Computed values

r²SCAN gives RhAg2Cu2Al5 (Cm) an average of the 11 shortest interatomic distances from the Rh site of 2.655 Å.